Calculated properties

Within r2SCAN, monoclinic Sc2Zr3N4 [C2/m] is found to have a magnetic moment of 0.00 μ_B/atom. chalcopyrite CuBSe2 was studied in r2SCAN+rVV10, where its magnetic moment equals 0.00 μ_B/atom.